HSE06@PBE gives a sheet of GeSe (+3% uniaxial strain along a shortest lattice vector) (remark: doubtful: the k-points may have missed a band edge, or a crossing of bands) a computed band gap of 1.3 eV.
HSE06@PBE gives Ca3ZnO4 [#187] a computed band gap of 3.6 eV.
PBE+D3(BJ) gives CdGa2GeO6 [#164] a computed band gap of 0.0 eV.
r2SCAN meta-GGA gives TaNb2AsO10 [#6] (ε_[010] = -2%, uniaxial) a computed band gap of 0.7 eV.
HSE06 hybrid DFT gives HfSSe [#156] (shear strain of +6.75% between the [1-100] and [0001] directions) a computed band gap of 1.2 eV.
PBE0@PBE gives GaAl2P3 [#8] a computed band gap of 3.0 eV.
HSE06 hybrid DFT gives LaCo3B4O12 [#155] ((0001)-plane biaxial strain: +1%) a computed band gap of 3.8 eV.
GGA-PBE gives CdHgO2 [P4/mmm] (+2.4% biaxial strain in the (001) plane) a computed band gap of 0.0 eV.
HSE06@PBE predicts that famatinite Ga3AlAs4 (+1.5% equibiaxial strain in (100), other strain components zero) has a computed band gap of 1.3 eV. In the lab, Ga0.75Al0.25As (alloy, F-43m) shows a band gap of 1.81 eV (film, 300 K, direct, reflectivity).
revPBE gives a two-dimensional (2D) nanosheet of HgZnCl4 a computed band gap of 2.5 eV.
PBE+D3(BJ) predicts that CuPt-ordered Ga2SbAs [#160] has a computed band gap of 0.0 eV. Experimentally, GaAs0.5Sb0.5 (alloy, F-43m) has a band gap of 0.81 eV.
PBE+SOC predicts that a two-dimensional (2D) nanosheet of SiS2 (silicon disulfide) has a computed band gap of 1.7 eV.
HSE06 hybrid DFT predicts that CaAgP [P-62m] (+1.5% uniaxial strain along [0001]) (remark: doubtful: the step to a band edge, which was taken from another method's bands, may not hold here) has a computed band gap of 0.0 eV.
GGA-PBEsol predicts that cubic perovskite cesium cadmium fluoride [#221] ((001)-plane biaxial strain: -1%) has a computed band gap of 3.2 eV.
rSCAN gives bismoclite (bismuth oxychloride) (4 GPa) a computed band gap of 3.1 eV. As measured, BiOCl (P4/nmm) at ambient pressure has a band gap of 3.22 eV.
DFT-LDA predicts that In2Al3As4Sb [#8] (in the unit cell of Ga2Al3As4Sb) has a computed band gap of 0.6 eV.
r2SCAN meta-GGA predicts that BaLaTi2O6 [#225] (in the unit cell of BaLaFe2O6) has a computed band gap of 0.0 eV.
DFT-LDA gives Hf2Pb3C3Sn2 [#160] (in the unit cell of Ge2Pb3C3Sn2) a computed band gap of 0.0 eV.
HSE06@PBE gives Mo2SeTe3 [#187] ((0001)-plane biaxial strain: -2%) a computed band gap of 0.7 eV.
TPSS predicts that ReIrCu2P6 [#148] (4 GPa) has a computed band gap of 0.0 eV.
PBE+rVV10L predicts that Ge3C [P2/m] (+2.4% biaxial strain in the (001) plane) has a computed band gap of 0.0 eV.
r2SCAN meta-GGA gives Mn5FeSn2 [Amm2] (at 15 GPa) a computed band gap of 0.0 eV.
PW91 gives Sr3CrN3 [P63/m] a computed band gap of 0.0 eV.
vdW-DF-cx gives NbMoTe4 [P-6m2] (+1.2% biaxial strain in the (0001) plane) a computed band gap of 0.0 eV.